Simulation summary

| Compound | Method | Shortest C–Ir bond length between adsorbate and surface [Å] | Length of the C–C bond in the adsorbed state [Å] | C–F bond length in the adsorbate [Å] |
|---|---|---|---|---|
| CCF2 adsorbed on Ir(111) | rev-vdW-DF2 | 2.00 | 1.44 | 1.35 |